Simulation summary

double perovskite Ca₂ScNbO₆ was studied in HSE06 hybrid DFT, where its computed bandgap energy equals 4.97 eV.
Ga₂GeTe [I4̄2d] was studied in DD-r2SCANH with spin-orbit coupling, where its computed bandgap energy equals 0.91 eV.
Within HSE06 hybrid DFT, GdTiTaO₆ [P312] is found to have a computed bandgap energy of 5.15 eV.
Mg3Ru2O9 [P-1] was studied in HSE06 hybrid DFT, where its computed bandgap energy equals 1.71 eV.